Computed values

orthorhombic tin germanide SnGe5 (Imm2), +4.5% biaxial strain parallel to (010) by PET-MAD-S 1.6 (machine-learned potential) -> volume 26.6 Å³ per atom
Ba2MgSe2Cl2 (I4/mmm) by PBEsol -> energy of formation -1.98 eV per atom